Simulation summary

Calculations on Nb₃Pr₃Sr₂O₁₄ [#5] with Meep, on r²SCAN with the gap of HSE06 yield a wire grid polarizer contrast ratio at 193 nm of 46.3 dB and a wire grid polarizer transmission (193 nm) of 28 %.
With Meep, on r²SCAN with the gap of HSE06, we obtain for IrYH₆ [#216] a wire grid polarizer contrast ratio at 193 nm of 11.7 dB and a wire grid polarizer transmission (193 nm) of 2 %.
Calculations on SnGe7Te8 [R3m] with Meep, on r²SCAN+rVV10 with the gap of HSE06 yield a wire grid polarizer contrast ratio at 193 nm of 14.4 dB and a wire grid polarizer transmission (193 nm) of 30 %.
Calculations on AgFe2Se3 [Pnma] with Meep, on r²SCAN with the gap of HSE06 yield a wire grid polarizer contrast ratio at 193 nm of 35.3 dB and a wire grid polarizer transmission (193 nm) of 30 %.